DFT results

ZnB12C2 (space group Imma, #74), (010) surface plane
functional: DFT-r2SCAN
surface energy σ: 1.83 J m-2

Ti3Se4 (space group P6_3/m, #176), (12-31) surface plane
functional: DFT-r2SCAN
surface energy σ: 0.68 J m-2

Ba2CeS4 (space group Pbam, #55), (110) surface plane
functional: r2SCAN+rVV10
surface energy σ: 0.69 J m-2

Ti2Be3Ge (space group P6_3/mmc, #194), (20-23) surface plane
functional: DFT-r2SCAN
surface energy σ: 2.18 J m-2

Mg3Rh4Al (space group Im-3m, #229), (310) surface plane
functional: DFT-PBEsol
surface energy σ: 2.11 J m-2

WMo2Se2S4 (space group P3m1, #156), (11-20) surface plane
functional: r2SCAN+rVV10
surface energy σ: 1.98 J m-2

CoNi3Si8 (space group Pm-3m, #221), (110) surface plane, spin-restricted
functional: DFT-r2SCAN
surface energy σ: 1.51 J m-2

HfZrCu (space group P4/nmm, #129), (116) surface plane
functional: DFT-r2SCAN
surface energy σ: 2.05 J m-2

(SF3)(BF4) (space group Pnma, #62), (010) surface plane
functional: r2SCAN+rVV10
remark: perhaps lowered by a distortion
surface energy σ: 0.07 J m-2

MnAl3N4 (space group P-43m, #215), (221) surface plane
functional: DFT-r2SCAN
surface energy σ: 1.99 J m-2

La2TaNbO2N4 (space group Pmn21), (001) surface
functional: DFT-r2SCAN
surface energy σ: 1.53 J m-2

Cs2Au3Br (space group P-3m1), (01-13) surface
functional: r2SCAN+rVV10
surface energy σ: 0.45 J m-2